crystal & symmetry & case & theory & energy relative to the unstrained cell [meV/atom] & mean in-plane stress, positive in tension [GPa] \\
\hline
Sn3Si & P3m1 & -3% biaxial strain in the (0001) plane & SevenNet-0 (machine-learned potential) & 10.91 & -1.801 \\